Computed values

Q: What does r2SCAN+rVV10 give for Sn-site Al in SnGe6Si [P3m1] (1 in every 4 substituted) (remark: doubtful: it includes the strain energy of another functional's geometry)?
A: The substitution energy is -0.3 eV.

Task: estimate the PET-OMAD-S (machine-learned potential) result for Cs4SnTe2S2 [Cmm2].
Answer: highest zone-centre vibration of the computed cell 327.8 cm⁻¹